Calculated properties

gaseous WF5Cl (name: chloropentafluorotungsten) was studied in ωB97M-V without VV10//ωB97X-D3(BJ), where its dipole moment equals 0.85 D.

Within DFT-PBEsol, tetragonal (P42/nmc) ZrO2 with Te on 6.25% of the cation sites (stress-free, one quasi-random Zr30Te2O64 cell) (remark: not checked against measurements) is found to have a shortest edge of the pseudocubic cell of 5.089 Å, a middle edge of the pseudocubic cell of 5.091 Å and a longest edge of the pseudocubic cell of 5.198 Å.